Simulation summary

| formula | symmetry | case | theory | density of states N(E) averaged over approximately E_F ± 0.4 eV [states/eV per atom] |
|---|---|---|---|---|
| calcium lanthanum gallium silicide CaLaGaSi | Amm2, #38 | point defect Siᵢ×, supercell size: 28 atoms | r2SCAN+D3(BJ)-ATM | 0.431 |
| GeSiC | I4₁md, #109 | (110) surface plane, film thickness 5.9 Å | rev-vdW-DF2 | 0.360 |
| infinite-layer SrCuO₂ | - | point defect Bi_Cu, 1 out of 8 | DFT-HSE06 | 0.136 |
| MgY3O | R-3m | Cd substituting for Mg, 1 in 7 | DFT-r2SCAN | 0.583 |
| HfTa₂Nb₂ intermetallic | R3̄m, #166 | point defect Ta_Hf×, supercell size: 35 atoms | DFT-r2SCAN | 1.303 |
| Sr₂CaAg₂Al₇ intermetallic | C2/m, #12 | point defect V_Sr×, supercell size: 36 atoms | DFT-HSE06 | 0.358 |
| La₂Ag₃Zn₄In intermetallic | P4̄m2, #115 | point defect La_Zn× (site 1 of 3), supercell size: 30 atoms | optPBE-vdW | 0.691 |
| Hf₂TiRh₂NiAl₃ | Amm2, #38 | - | DFT-r2SCAN | 0.457 |
| CrAl | P4/nmm | - | HSE12s | 0.343 |
| titanium niobium vanadium boride TiNb₂V₂B₆ | Cmmm, #65 | point defect Zr_Nb, 1 out of 8 | r2SCAN+SOC | 0.236 |
| Ti₂MoAu intermetallic | P4/mmm, #123 | point defect Mo_Ti×, supercell size: 32 atoms | r2SCAN+rVV10 | 0.799 |
| Cu₃SbSe₄ | I4̄2m, #121 | - | DFT-HSE06 | 0.135 |